With scalar-relativistic Hartree-Fock, we obtain for a pair of neutral F and Mn atoms in vacuum (lowest electronic state found, relative to the separate atoms) (remark: not checked against measurements) a pair interaction energy at an interatomic distance of 1.5 Å of -0.902 eV.
Calculations on a pair of neutral Br and Ta atoms in vacuum (lowest electronic state found, relative to the separate atoms) with scalar-relativistic Hartree-Fock (remark: not checked against measurements) yield a pair interaction energy at an interatomic distance of 0.8 Å of 524.4 eV, a pair interaction energy at an interatomic distance of 0.9 Å of 326.8 eV and a pair interaction energy at an interatomic distance of 1 Å of 209.0 eV.
With scalar-relativistic LDA, we obtain for a pair of neutral Fe and Y atoms in vacuum (lowest electronic state found, relative to the separate atoms) (remark: not checked against measurements) a pair interaction energy at an interatomic distance of 0.6 Å of 918.6 eV, a pair interaction energy at an interatomic distance of 0.7 Å of 522.8 eV, a pair interaction energy at an interatomic distance of 0.8 Å of 289.4 eV, a pair interaction energy at an interatomic distance of 0.9 Å of 163.6 eV, a pair interaction energy at an interatomic distance of 1 Å of 94.08 eV and a pair interaction energy at an interatomic distance of 1.1 Å of 53.93 eV.
With scalar-relativistic PBE0, we obtain for a pair of neutral Ru and Ba atoms in vacuum (lowest electronic state found, relative to the separate atoms) (remark: not checked against measurements) a pair interaction energy at an interatomic distance of 1.4 Å of 37.73 eV, a pair interaction energy at an interatomic distance of 1.5 Å of 21.94 eV, a pair interaction energy at an interatomic distance of 1.6 Å of 11.92 eV, a pair interaction energy at an interatomic distance of 1.8 Å of 1.841 eV, a pair interaction energy at an interatomic distance of 2 Å of -1.398 eV and a pair interaction energy at an interatomic distance of 2.2 Å of -2.228 eV.
Calculations on a pair of neutral F and K atoms in vacuum (lowest electronic state found, relative to the separate atoms) with scalar-relativistic r2SCAN (remark: not checked against measurements) yield a pair interaction energy at an interatomic distance of 1.5 Å of 0.263 eV, a pair interaction energy at an interatomic distance of 1.6 Å of -1.837 eV and a pair interaction energy at an interatomic distance of 1.8 Å of -4.147 eV.
Calculations on a pair of neutral La and W atoms in vacuum (lowest electronic state found, relative to the separate atoms) with scalar-relativistic Hartree-Fock (remark: not checked against measurements) yield a pair interaction energy at an interatomic distance of 0.4 Å of 8760.4 eV, a pair interaction energy at an interatomic distance of 0.45 Å of 6063.2 eV, a pair interaction energy at an interatomic distance of 0.5 Å of 4349.2 eV, a pair interaction energy at an interatomic distance of 0.6 Å of 2394.0 eV, a pair interaction energy at an interatomic distance of 0.7 Å of 1375.8 eV and a pair interaction energy at an interatomic distance of 0.8 Å of 820.8 eV.
Calculations on an isolated pair of neutral Ni and Rb atoms (lowest electronic state found, relative to the separate atoms) with scalar-relativistic CCSD(T) (remark: not checked against measurements) yield a pair interaction energy at an interatomic distance of 0.8 Å of 300.9 eV, a pair interaction energy at an interatomic distance of 0.9 Å of 174.6 eV, a pair interaction energy at an interatomic distance of 1 Å of 105.1 eV, a pair interaction energy at an interatomic distance of 1.1 Å of 64.84 eV, a pair interaction energy at an interatomic distance of 1.2 Å of 40.38 eV and a pair interaction energy at an interatomic distance of 1.3 Å of 25.04 eV.
Calculations on an isolated pair of neutral C and V atoms (lowest electronic state found, relative to the separate atoms) with scalar-relativistic r2SCAN (remark: not checked against measurements) yield a pair interaction energy at an interatomic distance of 0.1 Å of 10055.9 eV, a pair interaction energy at an interatomic distance of 0.125 Å of 7048.4 eV, a pair interaction energy at an interatomic distance of 0.15 Å of 5182.6 eV, a pair interaction energy at an interatomic distance of 0.2 Å of 3029.1 eV, a pair interaction energy at an interatomic distance of 0.25 Å of 1887.6 eV and a pair interaction energy at an interatomic distance of 0.3 Å of 1241.0 eV.
With scalar-relativistic MP2, we obtain for a pair of neutral Na and S atoms in vacuum (lowest electronic state found, relative to the separate atoms) (remark: not checked against measurements) a pair interaction energy at an interatomic distance of 1.5 Å of 6.143 eV, a pair interaction energy at an interatomic distance of 1.6 Å of 3.579 eV, a pair interaction energy at an interatomic distance of 1.8 Å of 0.370 eV, a pair interaction energy at an interatomic distance of 2 Å of -1.270 eV and a pair interaction energy at an interatomic distance of 2.2 Å of -2.163 eV.
Calculations on a pair of neutral Ar and Mn atoms in vacuum (lowest electronic state found, relative to the separate atoms) with scalar-relativistic ωB97M-V (remark: not checked against measurements) yield a pair interaction energy at an interatomic distance of 1.8 Å of 4.181 eV, a pair interaction energy at an interatomic distance of 2 Å of 2.290 eV, a pair interaction energy at an interatomic distance of 2.2 Å of 1.362 eV, a pair interaction energy at an interatomic distance of 2.4 Å of 0.852 eV, a pair interaction energy at an interatomic distance of 2.6 Å of 0.535 eV and a pair interaction energy at an interatomic distance of 2.8 Å of 0.327 eV.
With scalar-relativistic CCSD(T), we obtain for a pair of neutral Cu and Y atoms in vacuum (lowest electronic state found, relative to the separate atoms) (remark: not checked against measurements; less sure, as one determinant describes the pair poorly) a pair interaction energy at an interatomic distance of 1.5 Å of 11.28 eV and a pair interaction energy at an interatomic distance of 1.6 Å of 7.081 eV.
With scalar-relativistic r2SCAN, we obtain for an isolated pair of neutral Li and Mg atoms (lowest electronic state found, relative to the separate atoms) (remark: not checked against measurements) a pair interaction energy at an interatomic distance of 0.25 Å of 587.4 eV, a pair interaction energy at an interatomic distance of 0.3 Å of 413.2 eV, a pair interaction energy at an interatomic distance of 0.35 Å of 308.9 eV, a pair interaction energy at an interatomic distance of 0.4 Å of 238.7 eV, a pair interaction energy at an interatomic distance of 0.45 Å of 184.8 eV and a pair interaction energy at an interatomic distance of 0.5 Å of 142.8 eV.